sodium monophosphide (001) in P212121, 5.0 Å thin film; hybrid DFT (HSE06); surface energy 0.30 J/m²
Sc2AuGa3 (11-20) in P3m1, 6.5 Å thin film; hybrid DFT (HSE06) (remark: doubtful: it includes the strain energy of another functional's geometry); surface energy 1.45 J/m²